Calculated properties

When monoclinic Mg$_{2}$NbN$_{3}$ [C2/c] (ion: Cu, by: interstitial, directions: 1) is calculated with HSE06 (on a learned potential's structures, which DFT didn't relax again where its forces were small, with any size correction from that potential's own relaxations, and in HSE06's lattice), the migration barrier for interstitial Cu along the easiest path, by HSE06 is 0.776 eV.

We ran r2SCAN meta-GGA on cubic Sc$_{4}$RhIn$_{3}$ [Im$\bar{3}$m] and found that its density is 6.28 g/cm³, its energy above competing phases is 97 meV/atom, its cohesive energy is 4.19 eV/atom and its states at Fermi level is 0.24 per eV per atom.

We ran r²SCAN+rVV10 on monoclinic AgCd$_{2}$GaSe$_{4}$ [Cm] and found that its density is 5.64 g/cm³, its energy above competing phases is 50 meV/atom and its cohesive energy is 3.03 eV/atom. Experimentally, AgCd2GaSe4 (orthorhombic wurtzite superstructure) has a density of 5.763 g/cm³ (calculated from lattice parameters).

We ran r2SCAN meta-GGA on spinel-type HgAl$_{2}$Se$_{4}$ and found that its net moment is 0.0 μB/atom.

When CaRh4Bi12 [Im-3] is calculated with r2SCAN meta-GGA, the density is 10.54 g/cm³, the energy above competing phases is 17 meV/atom, the cohesive energy is 3.27 eV/atom and the states at Fermi level is 0.41 per eV per atom.

We ran RPBE on the (001) facet of tetragonal Hf$_{4}$ZrN$_{5}$ [I4/m] and found that its adsorption energy of whole NH3 in RPBE is -0.61 eV.

When hexagonal BaMg$_{6}$Ag$_{4}$ [P$\bar{6}$m2] is calculated with r2SCAN meta-GGA, the density is 4.73 g/cm³, the energy above competing phases is 31 meV/atom, the cohesive energy is 2.33 eV/atom and the states at Fermi level is 0.62 per eV per atom.

We ran r2SCAN meta-GGA on tetragonal MnCuAl$_{2}$ [I4/mmm] and found that its volume is 13 Å³/atom.